Computed values

Si2N2O (space group Cmc21), Si-site Co (CoSi), charge -2, spin 3/2, about C1 symmetry, nucleus: Si with 1 O at 1.64 Å and 3 N at 1.64 to 1.74 Å, 2.98 Å from the atom with the most spin by PBEsol on HSE06 geometries -> spin-up minus spin-down electron count in the atom's Voronoi cell 0.009 electrons
monoclinic HfO2, complex of a native O interstitial and Hf-site Ti (O_i–Ti_Hf), charge -1, spin 1/2, about C1 symmetry, nucleus: Hf with 7 O at 2.05 to 2.25 Å, 3.16 Å from the atom with the most spin by DD-PBE0 on HSE06 geometries (remark: this charge is never the stable one) -> spin-up minus spin-down electron count in the atom's Voronoi cell -0.006 electrons
beta-Ga2O3, complex of Ga-site Ti and O-site F (TiGa–FO), charge +1, spin 1/2, on the O site with 3 Ga at a mean 1.91 Å and the Ga site with 6 O at a mean 2.00 Å, about C1 symmetry, nucleus: F with 1 Ga at 1.93 Å and 1 Ti at 2.14 Å, part of the defect, 2.14 Å from the atom with the most spin by r2SCAN on HSE06 geometries -> spin-up minus spin-down electron count in the atom's Voronoi cell 0.021 electrons
wurtzite GaN (space group P63mc), Mo in an interstitial position (Mo_i), charge +1, spin 1/2, about C3v symmetry, nucleus: Ga with 4 N at 1.92 to 2.00 Å and 1 Mo at 2.69 Å, 2.69 Å from the atom with the most spin, mean of 3 alike by DD-PBE0 on HSE06 geometries -> spin-up minus spin-down electron count in the atom's Voronoi cell 0.005 electrons
monoclinic ZrO2, complex of Zr-site Y and O-site Cl (YZr–ClO), charge -1, spin 1/2, on the O site with 3 Zr at a mean 2.09 Å, about C1 symmetry, nucleus: Y with 6 O at 2.16 to 2.35 Å and 1 Cl at 2.67 Å, part of the defect, 3.65 Å from the atom with the most spin by PBEsol on HSE06 geometries -> spin-up minus spin-down electron count in the atom's Voronoi cell 0.003 electrons
3C-SiC, complex of Si-site Al and Si-site Al (AlSi–AlSi), 3C polytype, charge -1, spin 1/2, about C2v symmetry, nucleus: Si with 4 C at 1.85 to 1.89 Å, 3.57 Å from the atom with the most spin, mean of 4 alike by r2SCAN on HSE06 geometries -> spin-up minus spin-down electron count in the atom's Voronoi cell -0.002 electrons
c-BN, B-site Co (CoB), charge +1, spin 1/2, about Cs symmetry, nucleus: Co with 4 N at 1.74 to 1.75 Å, part of the defect and with the most spin by PBEsol on HSE06 geometries -> spin-up minus spin-down electron count in the atom's Voronoi cell 0.641 electrons
rutile (TiO2), Ti-site Ta (TaTi), charge 0, spin 1/2, about C2v symmetry, nucleus: Ti with 6 O at 1.86 to 2.03 Å, 2.86 Å from the atom with the most spin, the lower in isotropic coupling's size of 2 such by PBEsol on HSE06 geometries (remark: the defect's images may have set the spin's place) -> spin-up minus spin-down electron count in the atom's Voronoi cell 0.105 electrons
diamond (C), complex of a single vacancy and a substitutional Si atom (VC–SiC), charge -1, spin 1/2, about C2h symmetry, nucleus: C with 4 C at 1.54 to 1.56 Å, 1.54 Å from the atom with the most spin, mean of 4 alike by r2SCAN on HSE06 geometries -> spin-up minus spin-down electron count in the atom's Voronoi cell -0.001 electrons
beta-Si3N4, Si-site Nb (NbSi), charge -1, spin 1, about Cs symmetry, nucleus: Si with 4 N at 1.66 to 1.76 Å, 3.03 Å from the atom with the most spin, mean of 2 alike by hybrid DFT (HSE06) -> spin-up minus spin-down electron count in the atom's Voronoi cell 0.019 electrons, l = 0 projected spin population in the atom's PAW sphere 0.003 electrons, site-projected net spin of p character (PAW sphere) 0.007 electrons, d contribution to the site's PAW-sphere spin magnetisation 0.003 electrons
HfZrO4 (space group Pc), complex of an O-site vacancy and Hf-site W (VO–WHf), polar orthorhombic phase, Hf and Zr in alternate (001) planes, charge +1, spin 1/2, on the O site with 2 Hf and 2 Zr at a mean 2.19 Å, about C1 symmetry, nucleus: Zr with 6 O at 2.06 to 2.23 Å, 3.41 Å from the atom with the most spin by PBEsol on HSE06 geometries -> spin-up minus spin-down electron count in the atom's Voronoi cell -0.006 electrons
c-Si, complex of Ni in an interstitial position and a substitutional Se atom (Ni_i–Se_Si), charge +1, spin 1/2, about Cs symmetry, nucleus: Ni with 5 Si at 2.31 to 2.41 Å and 1 Se at 2.43 Å, part of the defect, 4.6 Å from the atom with the most spin by hybrid DFT (HSE06) (remark: probably depends on the cell's size) -> spin-up minus spin-down electron count in the atom's Voronoi cell 0.077 electrons, l = 0 projected spin population in the atom's PAW sphere 0.020 electrons, site-projected net spin of p character (PAW sphere) 0.002 electrons, d contribution to the site's PAW-sphere spin magnetisation 0.026 electrons
zinc-blende GaP, complex of Ga-site Zn and Ga-site Zn (ZnGa–ZnGa), charge -1, spin 1/2, about C2v symmetry, nucleus: P with 3 Ga at 2.34 to 2.36 Å and 1 Zn at 2.39 Å, 3.82 Å from the atom with the most spin, mean of 2 alike by DD-PBE0 on HSE06 geometries (remark: probably depends on the cell's size) -> spin-up minus spin-down electron count in the atom's Voronoi cell 0.082 electrons
α-Al2O3 (space group R-3c), complex of O-site C and O-site C (CO–CO), charge +1, spin 1/2, about C1 symmetry, nucleus: Al with 5 O at 1.86 to 1.97 Å and 1 C at 2.04 Å, 2.78 Å from the atom with the most spin by hybrid DFT (HSE06) -> spin-up minus spin-down electron count in the atom's Voronoi cell 0.046 electrons, l = 0 projected spin population in the atom's PAW sphere 0.012 electrons, site-projected net spin of p character (PAW sphere) 0.016 electrons, d contribution to the site's PAW-sphere spin magnetisation 0.006 electrons
wurtzite AlN (space group P63mc), Al-site Os (OsAl), charge -2, spin 3/2, about C3v symmetry, nucleus: Os with 4 N at 2.10 to 2.21 Å, part of the defect and with the most spin by PBEsol on HSE06 geometries -> spin-up minus spin-down electron count in the atom's Voronoi cell 1.781 electrons
hexagonal La2O3 (space group P-3m1), F on O's site next to Ge on La's site, charge -1, spin 1/2, on the O site with 4 La at a mean 2.39 Å, about C1 symmetry, nucleus: La with 7 O at 2.35 to 2.81 Å, 3.9 Å from the atom with the most spin by hybrid DFT (HSE06) (remark: this charge is never the stable one) -> spin-up minus spin-down electron count in the atom's Voronoi cell 0.005 electrons, site-projected net spin of p character (PAW sphere) 0.001 electrons, d contribution to the site's PAW-sphere spin magnetisation 0.003 electrons, f-orbital spin population in the atom's PAW sphere 0.001 electrons
zircon-type ZrSiO4, O-site F (FO), charge 0, spin 1/2, about Cs symmetry, nucleus: Si with 4 O at 1.63 to 1.64 Å, 3.65 Å from the atom with the most spin by DD-PBE0 on HSE06 geometries (remark: this charge is never the stable one) -> spin-up minus spin-down electron count in the atom's Voronoi cell 0.002 electrons
zinc-blende SiGe (space group F-43m), Fe on Si's site, an ordered alloy, charge 0, spin 2, about C3v symmetry, nucleus: Ge with 4 Si at 2.39 to 2.40 Å, 6.06 Å from the atom with the most spin, mean of 6 alike by DD-PBE0 on HSE06 geometries -> spin-up minus spin-down electron count in the atom's Voronoi cell 0.017 electrons
rutile SnO2, Sn-site Ag (AgSn), charge 0, spin 1/2, about C2h symmetry, nucleus: Sn with 6 O at 2.02 to 2.07 Å, 3.21 Å from the atom with the most spin, mean of 2 alike by DD-PBE0 on HSE06 geometries -> spin-up minus spin-down electron count in the atom's Voronoi cell -0.001 electrons
rutile GeO2 (space group P42/mnm), Ge-site Cu (CuGe), charge -2, spin 1/2, about C2h symmetry, nucleus: O with 2 Ge at 1.80 to 1.81 Å and 1 Cu at 2.00 Å, 2.0 Å from the atom with the most spin, mean of 2 alike by r2SCAN on HSE06 geometries -> spin-up minus spin-down electron count in the atom's Voronoi cell 0.042 electrons
low quartz (SiO2), complex of Si-site Sn and Si-site Hf (SnSi–HfSi), charge +1, spin 1/2, about C1 symmetry, nucleus: Si with 4 O at 1.59 to 1.63 Å, 3.71 Å from the atom with the most spin, mean of 2 alike by r2SCAN on HSE06 geometries -> spin-up minus spin-down electron count in the atom's Voronoi cell 0.000 electrons
ZB InP, complex of a P antisite on the In site and P-site N (PIn–NP), charge +1, spin 1/2, about C3v symmetry, nucleus: P with 1 P at 2.26 Å and 3 In at 2.61 to 2.65 Å, 4.57 Å from the atom with the most spin, mean of 3 alike by PBEsol on HSE06 geometries (remark: this charge is never the stable one) -> spin-up minus spin-down electron count in the atom's Voronoi cell 0.022 electrons
diamond-cubic Ge, substitutional Co atom (CoGe), at the measured lattice, charge -2, spin 3/2, about Td symmetry, nucleus: Ge with 4 Ge at 2.45 to 2.46 Å, 8.01 Å from the atom with the most spin, mean of 12 alike by r2SCAN on HSE06 geometries -> spin-up minus spin-down electron count in the atom's Voronoi cell 0.008 electrons
wurtzite ZnO (space group P63mc), complex of Zn-site Sn and Zn-site Cu (SnZn–CuZn), charge +2, spin 1/2, about C1 symmetry, nucleus: Cu with 4 O at 1.89 to 2.30 Å, part of the defect and with the most spin by r2SCAN on HSE06 geometries -> spin-up minus spin-down electron count in the atom's Voronoi cell 0.659 electrons